compound  system  functional  remark  Frenkel–Kontorova soliton width for a shear wall [nm]
bilayer MoSSe along the AbA BcB → AbA CaC sliding path (bottom layer S-Mo-Se, top layer Se-Mo-S, read upward)  biaxial strain of +4%, stacking sequence read from the bottom up, capital letters denote anions  DFT (LDA)  the same calculation in r2SCAN+rVV10 missed its lab check  3.06
antiparallel CdI₂-type CaBr₂ bilayer sliding from AbC AcB to AbC BaC stacking  stacking notation starts at the bottom, capitals mark anions  DFT (LDA)  the same calculation in r2SCAN+rVV10 missed its lab check  2.87